| Formula | Space group | Theory | Average volume per atom [A^3/atom] |
|---|---|---|---|
| Ag2NbF8 | C2/m | r2SCAN+rVV10 | 14.3 |